First-principles data

With r²SCAN with semicore states, we obtain for a Ga atom (bonded to 5 O at 1.85 to 2.15 Å) in amorphous In-Ga-Zn-O (In:Ga:Zn = 1:4:1) (quenched, defect-free, sample ID 5) (remark: such values missed their lab check; a learned potential made the glass) a quadrupole coupling C_Q of ⁷¹Ga of 14.3 MHz. Calculations on a Ga atom (bonded to 4 O at 1.82 to 1.90 Å) (the higher in coupling of 2 such) in Ga2O3 in the amorphous phase (quenched, defect-free, sample ID 8) with r²SCAN with semicore states (remark: such values missed their lab check; a learned potential made the glass) yield a quadrupole coupling C_Q of ⁷¹Ga of 20.5 MHz. Calculations on a Ga atom (bonded to 5 O at 1.87 to 2.14 Å) in amorphous In-Ga oxide (In:Ga = 1:2) (defect-free, quenched sample 7) with r²SCAN with semicore states (remark: such values missed their lab check; a learned potential made the glass) yield a quadrupole coupling C_Q of ⁷¹Ga of 18.6 MHz. Calculations on a Ga atom (bonded to 4 O; 3.74 Å from the defect) at interstitial H (charge +1; as a hydroxyl; nearest metals Ga at 2.3 Å, Ga at 2.5 Å, Ga at 2.6 Å, Ga at 3.0 Å and Ga at 3.2 Å) in a-InGaO (In:Ga = 1:5) with r²SCAN (remark: such values missed their lab check; a learned potential made the glass) yield a quadrupole coupling C_Q of ⁷¹Ga of 23.7 MHz and a field-gradient asymmetry η of 0.46. With LAK on r²SCAN geometries, we obtain for a Ga atom (bonded to 5 O at 1.89 to 2.18 Å) in a-GaZnO (Ga:Zn = 5:1) (quenched, defect-free, sample ID 5) (remark: such values missed their lab check; a learned potential made the glass) a quadrupole coupling C_Q of ⁷¹Ga of 12.7 MHz. Calculations on a Ga atom (bonded to 4 O; 3.86 Å from the defect) at an O vacancy (charge +2; the missing O was bonded to 1 In and 2 Zn; nearest metals Zn at 2.0 Å, In at 2.2 Å, Zn at 2.4 Å, Ga at 2.7 Å and Ga at 2.7 Å) in InGaZnO4 in the amorphous phase with r²SCAN (remark: such values missed their lab check; a learned potential made the glass) yield a quadrupole coupling C_Q of ⁷¹Ga of 10.5 MHz and a field-gradient asymmetry η of 0.79. Calculations on a Ga atom (bonded to 4 O; to 5 O without the defect; 2.27 Å from the defect) at an O vacancy holding one H (charge -1; as H on metal; the missing O was bonded to 2 In and 2 Ga; nearest metals Ga at 1.9 Å, In at 2.1 Å, In at 2.2 Å, Ga at 2.3 Å and Ga at 3.6 Å) in a-InGaO (In:Ga = 1:1) with LAK on r²SCAN geometries (remark: such values missed their lab check; a learned potential made the glass; metals trap two of the electrons, and in HSE06 such forms are almost never as stable as charge +1) yield a quadrupole coupling C_Q of ⁷¹Ga of 31.9 MHz. Calculations on a Ga atom (bonded to 5 O; 2.91 Å from the defect) at interstitial H (charge +1; as a hydroxyl; nearest metals In at 2.5 Å, In at 2.7 Å, Ga at 2.7 Å, In at 2.7 Å and In at 2.9 Å) in a-InGaO (In:Ga = 2:1) with r²SCAN (remark: such values missed their lab check; a learned potential made the glass) yield a quadrupole coupling C_Q of ⁷¹Ga of 15.1 MHz and a field-gradient asymmetry η of 0.85. Calculations on a Ga atom (bonded to 4 O; 3.80 Å from the defect) at an O vacancy holding one H (charge +1; as H on metal; the missing O was bonded to 2 Ga and 1 Zn; nearest metals Ga at 1.9 Å, Zn at 2.0 Å, Ga at 2.5 Å, Ga at 2.5 Å and Zn at 3.5 Å) in a-GaZnO (Ga:Zn = 2:1) with LAK on r²SCAN geometries (remark: such values missed their lab check; a learned potential made the glass; includes a lasting rearrangement of the glass) yield a quadrupole coupling C_Q of ⁷¹Ga of 19.5 MHz. Calculations on a Ga atom (with a share of the trapped electrons; neighbours O at 1.90, 1.96 and 1.97 Å; nearest metal Zn at 2.38 Å; 2.71 Å from the defect) at an O vacancy holding one H (charge -1; as H on metal; the missing O was bonded to 1 Ga and 2 Zn; nearest metals Zn at 1.3 Å, Zn at 2.0 Å, Ga at 2.7 Å, Ga at 3.2 Å and Ga at 3.4 Å) in amorphous Ga-Zn oxide (Ga:Zn = 1:2) with r²SCAN (remark: such values missed their lab check; a learned potential made the glass; metals trap two of the electrons, and in HSE06 such forms are almost never as stable as charge +1; the sign means little, as η is near 1) yield a quadrupole coupling C_Q of ⁷¹Ga of 20.5 MHz and a field-gradient asymmetry η of 0.99. Calculations on a Ga atom (bonded to 5 O; 2.73 Å from the defect) at interstitial H (charge -1; as a hydroxyl; nearest metals Zn at 2.4 Å, Zn at 2.6 Å, Ga at 2.7 Å, In at 2.7 Å and In at 3.0 Å) in amorphous In-Ga-Zn-O (In:Ga:Zn = 3:2:1) with HSE06 on r²SCAN geometries (remark: such values missed their lab check; a learned potential made the glass; metals trap two of the electrons, and in HSE06 such forms are almost never as stable as charge +1; includes a lasting rearrangement of the glass) yield a quadrupole coupling C_Q of ⁷¹Ga of 9.2 MHz. Calculations on a Ga atom (bonded to 4 O; 3.18 Å from the defect) at an O vacancy (charge 0; the missing O was bonded to 2 Ga and 1 Zn; nearest metals Ga at 0.9 Å, Ga at 2.0 Å, Zn at 2.2 Å, Zn at 2.9 Å and Ga at 3.2 Å) in amorphous In-Ga-Zn-O (In:Ga:Zn = 2:3:1) with HSE06 on r²SCAN geometries (remark: such values missed their lab check; a learned potential made the glass; includes a lasting rearrangement of the glass) yield a quadrupole coupling C_Q of ⁷¹Ga of 16.0 MHz. Calculations on a Ga atom (with a share of the trapped electrons; neighbours O at 1.87, 1.88 and 1.98 Å; nearest metal In at 2.64 Å; 1.83 Å from the defect) at an O vacancy (charge 0; the missing O was bonded to 2 In, 1 Ga and 1 Zn; nearest metals In at 1.7 Å, Ga at 1.8 Å, In at 2.7 Å, Zn at 2.7 Å and Ga at 3.6 Å) in amorphous In-Ga-Zn-O (In:Ga:Zn = 3:1:2) with r²SCAN (remark: such values missed their lab check; a learned potential made the glass) yield a quadrupole coupling C_Q of ⁷¹Ga of -20.3 MHz and a field-gradient asymmetry η of 0.48. With r²SCAN with semicore states, we obtain for a Ga atom (bonded to 4 O at 1.83 to 1.88 Å) (the lower in coupling of 2 such) in amorphous In-Ga-Zn oxide (In:Ga:Zn = 1:2:1) (defect-free, quenched sample 6) (remark: such values missed their lab check; a learned potential made the glass) a quadrupole coupling C_Q of ⁷¹Ga of -10.8 MHz. Calculations on a Ga atom (bonded to 4 O; 3.59 Å from the defect) at interstitial H (charge -1; as H on metal; nearest metals Ga at 1.6 Å, Zn at 1.7 Å, Zn at 2.7 Å, Ga at 2.7 Å and Ga at 3.2 Å) in a-GaZnO (Ga:Zn = 1:1) with r²SCAN (remark: such values missed their lab check; a learned potential made the glass; usually not the lowest form at this charge; includes a lasting rearrangement of the glass) yield a quadrupole coupling C_Q of ⁷¹Ga of -18.7 MHz and a field-gradient asymmetry η of 0.67. Calculations on a Ga atom (bonded to 4 O at 1.81 to 1.88 Å) (the highest in coupling of 3 such) in amorphous In-Ga-Zn-O (In:Ga:Zn = 1:3:2) (quenched, defect-free, sample ID 6) with LAK on r²SCAN geometries (remark: such values missed their lab check; a learned potential made the glass) yield a quadrupole coupling C_Q of ⁷¹Ga of 19.6 MHz. Calculations on a Ga atom (bonded to 4 O at 1.82 to 1.92 Å) in a-InGaO (In:Ga = 3:1) (quenched, defect-free, sample ID 5) with r²SCAN with semicore states (remark: such values missed their lab check; a learned potential made the glass) yield a quadrupole coupling C_Q of ⁷¹Ga of 23.3 MHz.